## a-HfO₂ with 6.7 F/nm², ligand transfer F* + HCOOH → HCOO* + HF, which hands HCOO to a top Hf atom (originally bonded to 5 F and 1 O), 1.19 nm^2 surface supercell
r²SCAN+rVV10 results
remark: one patch of a glass that a learned potential made; the surface is metastable, as it has a lower form
length of the new O-Hf bond in the product: 2.14 Å